Calculations on Sr2HfFeO6 (strontium hafnium iron oxide) (No. 225) (-1.6% isotropic strain within the (001) plane) with SevenNet-0 (machine-learned potential) yield a ΔE vs. the undeformed cell of -0.908 meV/atom and a mean in-plane normal stress in the tension-positive convention of -0.071 GPa.
With LAK, we obtain for InAlO3 (indium aluminum oxide) (No. 140) (remark: doubtful: it includes the strain energy of another functional's geometry) an E_form of -2.5 eV atom⁻¹.
Calculations on ordered Ge0.5Si0.5O2 (No. 65) (uniaxial strain ∥ [100]: +2%, transverse dimensions constant) with HSE06@PBE yield a calculated direct band gap of 4.831 eV.
Calculations on NaTiSSe (No. 25) (+2% isotropic strain within the (001) plane) with DFT-HSE06 yield a largest on-site spin moment of 0.965 Bohr magnetons.